Calculated properties

[r²SCAN] Cu₃O₄ [No. 2], (110) slab: work function Φ = 6.28 eV